Calculated properties

Formula	Space group	Case	Functional	Remark	Net spin moment of the cell [μB]	Largest spin moment on one atom [μB]
InGa6AlN8	Pm	carbon-for-nitrogen substitution (site 6 of 8), 12.5% C-doped	DFT (PBEsol)	doubtful	0.188	0.085
Cd5S3Se2	Cm	neutral cadmium antisite on the selenium site (site 1 of 2), calculated in a cell of 30 atoms	DFT (PBE)	doubtful	0.222	0.026
Ga6PAs5	P3m1	silicon-for-arsenic substitution (site 1 of 5), 5% Si-doped	vdW-DF-cx	doubtful	0.441	0.074
Li2CdGeO4	C2221	neutral Cd vacancy, 32-atom cell	DFT (PBE)	-	2	0.381
CrO3	Ama2	neutral oxygen vacancy (site 3 of 3), calculated in a cell of 32 atoms	optB88-vdW+U	-	2.001	1.119
t-HfO2	-	neutral hafnium vacancy, biaxially strained by +1% in the (001) plane, cell of 24 atoms	DFT-LDA	-	4	0.528
NaCl	-	sulfur-for-chlorine substitution, 1 in every 27 substituted	DFT (PBEsol)	-	1	0.639
Hf3Zr2Se10	P-3m1	neutral H interstitial, 45-atom cell	PBE+D3(BJ)	doubtful	0.275	0.030